DFT results

When a surface O atom (bonded to H and Al, and to Si of the adsorbate; donating an H bond to Cl; 0.2 Å above the adsorbate-free surface's top heavy atom) beside reacted SiH2Cl2 (split into ClH2Si (on O) and Cl (on Al)) on hydroxylated α-Al2O3(1-102), with 4.1 terminal OH and 4.1 bridging OH per nm² (coverage 0.82 per nm²) is calculated with PBEsol ΔSCF on r2SCAN+rVV10 geometries (remark: its lab check passed, but had no case like this; other products may be lower), the O 1s binding energy (referenced to the vacuum level of the adsorbate-free surface, calibrated to one measured line) is 538.48 eV and the EB(O 1s) − EB(substrate O 1s) is 2.62 eV.

When the gas-phase dissociative ionization e⁻ + TiCl3(hmds) → TiCl2(hmds) + Cl⁺ + 2 e⁻ (hmds: bis(trimethylsilyl)amido) is calculated with B2GP-PLYP-D3(BJ)//ωB97X-D3(BJ) (remark: not checked against measurements), the thermochemical threshold at 0 K is 17.06 eV.

When the reaction Al(N(CH3)2)3* → Al(N(CH3)2)2* + N(CH3)2* on Al-terminated RuAl(100) precovered with 3.1 N(CH3)2 per nm² (slab cell with a surface area of 1.61 nm²) is calculated with optB88-vdW//rev-vdW-DF2 (remark: the same calculation in rev-vdW-DF2 missed its lab check on clean surfaces' barriers; the layer rearranges into a higher form than its reference, and a lower one may exist; the search may have missed a lower arrangement of the layer), the activation energy from the adsorbed reactant is 0.83 eV and the transition-state energy relative to that on the clean surface, both referenced to the gas phase is 0.62 eV.

When SiC (silicon carbide) (F-43m) (sheared along [1-10] on (110), cell otherwise free to relax) is calculated with r²SCAN, the normal strain εn across the shear plane at γ = 42% is -7.6 %, the normal strain εn across the shear plane at γ = 45.5% is -8.4 %, the normal strain εn across the shear plane at γ = 49% is -9.2 %, the normal strain εn across the shear plane at γ = 52.5% is -9.8 % and the normal strain εn across the shear plane at γ = 56% is -10.0 %.

When tin diffusion by exchange with a vacancy in ZrSi2 (zirconium disilicide) (Cmcm) (on Si's site, paired with a Si vacancy, axes c < a < b, rich limits from the pure elements or spontaneous vacancy formation, competing phases ignored) is calculated with RPBE on r2SCAN geometries (remark: the same calculation in r2SCAN missed its lab check; diffusion in real samples may be far faster), the Ea for diffusion, equilibrium cv, Zr-rich is 0.87 eV and the Ea for diffusion, equilibrium cv, Si-rich is 1.70 eV.

We ran HSE06 on r2SCAN geometries on an O atom (bonded to 3 Ga; 3.25 Å from the defect) at an O vacancy holding one H (charge -1; as H on metal; the missing O was bonded to 3 Ga; nearest metals Ga at 1.5 Å, Ga at 1.5 Å, Ga at 1.8 Å, Ga at 3.3 Å and Ga at 3.5 Å) in a-GaZnO (Ga:Zn = 5:1) (remark: such values missed their lab check; a learned potential made the glass; metals trap two of the electrons) and found that its ¹⁷O quadrupolar coupling constant C_Q is 6.55 MHz.

We ran finite-field PBEsol on those unreacted Ge-H bonds that were held in place (14 per cell) around the step H* + H* → H2(g) (with both atoms from the first of two neighbouring top atoms that aren't dimerised (GeH-H and GeH-H); each site atom also has an outer H) on hydrogen-covered 2×1 germanium (001) surface (2.6 nm² per periodic cell) (remark: not checked against measurements; each bond is taken as a local mode) and found that its total infrared stretching intensity before the reaction step, polarised perpendicular to the surface is 336 km/mol.

We ran LDA on 6L WS2 with AbA-BcB-CaC-AbA-BcB-AbA stacking (stacking notation starts at the bottom, capitals mark anions) (remark: not checked against measurements) and found that its average electrostatic potential at the atoms of layer 2 relative to those of layer 1 (layers numbered from the bottom) is -67.1 mV, its average electrostatic potential at the atoms of layer 3 relative to those of layer 2 (layers numbered from the bottom) is -79.0 mV, its average electrostatic potential at the atoms of layer 4 relative to those of layer 3 (layers numbered from the bottom) is -78.7 mV, its average electrostatic potential at the atoms of layer 5 relative to those of layer 4 (layers numbered from the bottom) is -77.5 mV and its average electrostatic potential at the atoms of layer 6 relative to those of layer 5 (layers numbered from the bottom) is 65.9 mV.

We ran r²SCAN on the complex formed by the hydrogen interstitial and a sodium substitutional on cadmium in zinc-blende cadmium telluride (charge 0, C3v symmetry, atom: the defect's H, with 1 Te as neighbours) and found that its on-site IFC along the stiffest principal axis (rest of the lattice fixed) is 16.0 eV/Å², its on-site IFC (intermediate axis, other atoms fixed) is 0.53 eV/Å², its on-site IFC (softest axis, other atoms fixed) is 0.52 eV/Å² and its EZP(H) − EZP(D) in the harmonic approximation is 51 meV.

We ran HSE06-D3(BJ)//r2SCAN+rVV10 with a ωB97M-V cluster correction on the reaction O-H* + SiMe(NMe2)3 → O-SiMe(NMe2)2* + HNMe2 (first ligand exchange) on a-SiO2 (4.1 OH/nm²) (A_cell = 1.45 nm²) (remark: r2SCAN+rVV10 missed its lab check on barriers; one patch of a glass that a learned potential made) and found that its activation energy Ea measured from the adsorbed state is 0.92 eV, its ΔE‡ relative to separated reactants is -0.46 eV, its reverse barrier height measured from the adsorbed product state is 1.54 eV and its overall Ea (max. rise from any state to a later state, incl. desorption) is 0.92 eV.

We ran RPBE//rev-vdW-DF2 on the splitting of surface-bound CH3CH2I into surface-bound C2H5 and one I adatom on Ru(0001) with C6H5C2H5 preadsorbed at an areal density of 1.3 nm⁻² (1.59 nm² cell, PhEt: ethylbenzene) (remark: any barrier to entering the layer is left out) and found that its transition-state energy relative to the gas-phase reactant is 0.36 eV.

We ran a collision-limit estimate on r2SCAN-D4//PBE0-D3(BJ) with Lindemann falloff on the gas-phase reaction Sc(Me-amd)3 → Sc(CH3NC(CH3)NCH2)(Me-amd)2 + H (Me-amd: N,N'-dimethylacetamidinate) (remark: not checked against measurements) and found that its log₁₀ kub (s⁻¹), upper bound at T = 300 °C and p(N2) = 100 Pa is -13.5.

We ran r²SCAN on a Ga atom (bonded to 5 O; 3.77 Å from the defect) at an O vacancy (charge +2; the missing O was bonded to 4 In; nearest metals In at 2.3 Å, In at 2.3 Å, In at 2.5 Å, In at 2.7 Å and Ga at 3.8 Å) in a-InGaO (In:Ga = 2:1) (remark: not checked against measurements; a learned potential made the glass; without the cell's charged background, about 0.2 eV higher per unit of positive charge; with the core hole its sign may differ) and found that its initial-state Ga 1s core-level shift (CLS) from the mean Ga binding energy in the defect-free film is -0.05 eV and its initial-state chemical shift of the Ga 1s XPS binding energy from the same atom's defect-free value is 0.03 eV.

We ran r2SCAN ΔSCF on r2SCAN+rVV10 geometries on a Cl atom (in Cl3Si; bonded to Si, and to La of the surface; one of 3 alike) of reacted SiCl4 (split into Cl3Si (on La and O) and Cl (on La)) on bare hexagonal La2O3(0001) (coverage 0.83 per nm²) (remark: not checked against measurements; other products may be lower; a little less sure, as it converged slowly) and found that its Cl 2p3/2 core-electron binding energy shift (ΔCEBE) relative to Cl bound to Si in an isolated SiCl4 molecule is -1.39 eV and its electronic relaxation part of the chlorine 2p3/2 XPS shift, referenced to Cl attached to Si in SiCl4 vapour is -1.06 eV.

When ferroelectric orthorhombic (Pca2_1) ZrO2(111) sandwiched between short-circuited Cr(111) electrodes (film thickness 6 cation planes, BCC Cr electrodes strained to the film, sharp interfaces, single domain, cubic fluorite reference for P) is calculated with r2SCAN+rVV10 (remark: the same calculation in HSE06 missed its lab check; the electrode is strained by up to 6.5%; an electrode reconstructed; sensitive to spin), the n-type SBH (polarization away from the interface) is 0.94 eV, the electron barrier Φe at the interface with positive bound polarization charge is 1.33 eV, the Φp (P pointing away from the interface) is 3.46 eV and the hole SBH at the interface on the head side of the polarization vector is 3.07 eV.

We ran rev-vdW-DF2//r2SCAN+rVV10 on the ligand transfer Cl* + SiI(CH3)3 → I* + SiCl(CH3)3, which hands I to a top Mg atom (originally bonded to 5 Cl) on (10-14)-oriented MgCl2 surface (1.56 nm² slab cell) (remark: r2SCAN+rVV10 missed its lab check on barriers; includes a rearrangement after desorption) and found that its overall activation barrier including product desorption (maximum energy increase from any state to a subsequent one) is 1.13 eV.